DFT results

crystal & system & theory & remark & result \\
\hline
clean (10-10) surface of GaN & surface N atom (bonded to 3 Ga, and to Si of the adsorbate; 0.2 Å above the adsorbate-free surface's top heavy atom) beside reacted SiCl4 (split into Cl3Si (on Ga and N) and Cl (on Ga)), θ = 1.01 nm⁻² & HSE06 ΔSCF on r2SCAN+rVV10 geometries & its lab check passed, but had no case like this; other products may be lower & core-level N 1s binding energy (from the vacuum level of the adsorbate-free surface, calibrated to one measured line) 402.83 eV; core-level N 1s binding-energy shift (relative to the substrate's own line) 1.05 eV \\
(101) surface of α-cristobalite SiO2 with a single-silanol density of 4.9 nm⁻² & N atom (in a molecule with no bond to the surface; bonded to 2 H and C; accepting an H bond from O, donating an H bond to O) of intact adsorbed tBuNH2, θ = 0.61 nm⁻² & HSE06 ΔSCF on r2SCAN+rVV10 geometries & its lab check passed, but had no case like this & core-level N 1s binding energy (from the vacuum level of the adsorbate-free surface, calibrated to one measured line) 405.02 eV \\
bare (0001)-oriented β-Si3N4 surface & surface N atom (bonded to 2 Si, and to Si of the adsorbate; 0.3 Å below the adsorbate-free surface's top heavy atom) beside reacted SiH3(NMe2) (split into C2H8NSi (on N and Si) and H (on Si)), θ = 0.67 nm⁻² & r2SCAN ΔSCF on r2SCAN+rVV10 geometries & its lab check passed, but had no case like this; the surface is metastable, as it has a lower form; other products may be lower & core-level N 1s binding energy (from the vacuum level of the adsorbate-free surface, calibrated to one measured line) 403.45 eV; core-level N 1s binding-energy shift (relative to the substrate's own line) 0.81 eV; initial-state part of the N 1s shift (relative to the substrate's own line) 0.64 eV; final-state (screening) part of the N 1s shift (relative to the substrate's own line) 0.17 eV \\
bare monoclinic-phase HfO2 (-111) substrate & N atom (in C9H17N2Zr; bonded to 2 C and Zr, and to Hf of the surface; one of 2 alike) of the adsorbed product of the step ZrCp(NMe2)3 → Zr(C5H5)(NMe2)2* + NMe2*, θ = 0.76 nm⁻² & HSE06 ΔSCF on r2SCAN+rVV10 geometries & its lab check passed, but had no case like this; the product may have lower forms & core-level N 1s binding energy (from the vacuum level of the adsorbate-free surface, calibrated to one measured line) 403.52 eV \\
bare Si(100), with buckled dimers (p(2×2)) & N atom (in C6H18N3Ti; bonded to 2 C and Ti; one of 2 alike) of the adsorbed product of the step Ti(NMe2)4 → Ti(NMe2)3* + NMe2*, coverage 0.85 per nm² & r2SCAN ΔSCF on r2SCAN+rVV10 geometries & its lab check passed, but had no case like this; the product may have lower forms & core-level N 1s binding energy (from the vacuum level of the adsorbate-free surface, calibrated to one measured line) 403.49 eV \\
clean (10-10) surface of AlN & N atom (in C6H14N; bonded to 2 C, and to Al of the surface) of the adsorbed product of the step SiH3(NiPr2) → SiH3* + NiPr2*, θ = 1.08 nm⁻² & r2SCAN ΔSCF on r2SCAN+rVV10 geometries & its lab check passed, but had no case like this; the product may have lower forms & core-level N 1s binding energy (from the vacuum level of the adsorbate-free surface, calibrated to one measured line) 402.62 eV; core-level N 1s binding-energy shift (relative to the substrate's own line) 1.51 eV; initial-state part of the N 1s shift (relative to the substrate's own line) 1.22 eV; final-state (screening) part of the N 1s shift (relative to the substrate's own line) 0.29 eV \\